Computed values

Crystal & Space group & System & Theory & Remark & Result \\
\hline
wurtzite AlN & P63mc & Be on Al's site next to Ca on Al's site, charge -1, spin 1/2, about C1 symmetry, nucleus: N with 4 Al at 1.86 to 1.90 Å, 2.82 Å from the atom with the most spin & HSE06 & - & isotropic ¹⁴N hyperfine coupling a 2.17 MHz; axial ¹⁴N hyperfine coupling b (A∥ = a + 2b) 1.78 MHz; quadrupole coupling eQVzz/h of ¹⁴N -0.20 MHz; field-gradient asymmetry η 0.77; net spin on the atom (in its Voronoi cell) 0.029 electrons; net s spin on the atom (in its PAW sphere) 0.001 electrons \\
SiBrN(CH3)2(ads) → SiN(CH3)2(ads) + Br(ads) on C54-TiSi2(131) (Si/Ti termination, a < b < c) & - & - & harmonic transition-state theory on r2SCAN+rVV10//rev-vdW-DF2 & the same calculation in rev-vdW-DF2 missed its lab check on barriers; a pose with a barely broken bond is lower; an earlier saddle may be higher & log10 of the forward rate constant in s⁻¹ (200 °C) 11.2; log10 of the forward rate constant in s⁻¹ (300 °C) 11.8; log10 of the forward rate constant in s⁻¹ (400 °C) 12.1 \\
low-cristobalite SiO2 (101) facet terminated by single silanols at 4.9/nm² & - & N atom (in CuH3N2; bonded to H, N and Cu) of the adsorbed product of the step O-Cu(hfac)* + N2H4 → O-Cu(NHNH2)* + Hhfac (earlier: Cu(hfac)2 binds at O-H and loses hfac as Hhfac), surface coverage 0.61 nm⁻² & PBEsol ΔSCF on r2SCAN+rVV10 geometries & not checked against measurements; the product may have lower forms; less sure, as electrons probably drifted into a level that the hole pulls down; about the mean of a spin-split line & core-level N 1s binding-energy shift (relative to N bonded to 2 H and N in gaseous N2H4) -0.02 eV \\
NbN & P-6m2 & Au migration by the interstitial mechanism & optB86b-vdW on r2SCAN geometries & not checked against measurements & migration barrier (within the (001) plane) 2.33 eV; migration barrier (in all three dimensions) 3.29 eV; solution energy at the highest saddle (against bulk Au) 15.20 eV; energy of the true interstitial above the lowest form, where it takes a host atom's site 1.36 eV; migration barrier as a true interstitial, never resting on a host atom's site 1.93 eV \\